Simulation summary

formula	symmetry	case	method	remark	result
epsilon-titanium(II) oxide	-	+1.5% biaxial strain in the (0001) plane, other dimensions held	r²SCAN	-	electronic density of states near the Fermi level (within about 0.2 eV) 0.119 states/eV per atom; average in-plane stress (σ_xx + σ_yy)/2 (tensile > 0) 7.779 GPa
LaPtO4	P-1	-	mBEEF	-	electronic density of states near the Fermi level (within about 0.2 eV) 0.566 states/eV per atom
RuOCl2	Immm	at 6 GPa	r²SCAN+D3(BJ)	-	electronic density of states near the Fermi level (within about 0.2 eV) 0.238 states/eV per atom; average band velocity magnitude at E_F 7.349 10⁵ m/s
Sc2Mn2Ga2C	C2/m	at 10 GPa	vdW-DF3-opt2	-	electronic density of states near the Fermi level (within about 0.2 eV) 0.536 states/eV per atom
W2ReSSe5	Cm	-3% biaxial strain in the (001) plane	r²SCAN+rVV10	-	electronic density of states near the Fermi level (within about 0.2 eV) 0.328 states/eV per atom
PdAuCu3	C2/c	+1.5% shear strain between [010] and [100]	r²SCAN	-	electronic density of states near the Fermi level (within about 0.2 eV) 0.289 states/eV per atom; E_strain 0.635 meV/atom; shear stress 1.014 GPa
TaW4Mo5	P4/mmm	-	HSE12	doubtful: the k-mesh, or the interpolation on it, may be too coarse	electronic density of states near the Fermi level (within about 0.2 eV) 0.378 states/eV per atom
MnFe3PtPd	Pmm2	-	HSE	-	electronic density of states near the Fermi level (within about 0.2 eV) 0.267 states/eV per atom; spin polarization near the Fermi level -30.24 %; largest local spin magnetic moment μ_spin 3.830 μB